Computed values

| formula | symmetry | functional | shear modulus μ [GPa] | Young's modulus E [GPa] |
|---|---|---|---|---|
| Y4SiN3 | P6_3/mmc, No. 194 | DFT (r2SCAN) | 93 | 227 |
| TiCrC2 (titanium chromium carbide) | P6_3/mmc, No. 194 | DFT (r2SCAN) | 191 | 459 |
| orthorhombic BFO | - | r2SCAN+U | 76 | 200 |
| Pd5AuTe (palladium gold telluride) | P4/mmm, No. 123 | DFT (r2SCAN) | 39 | 107 |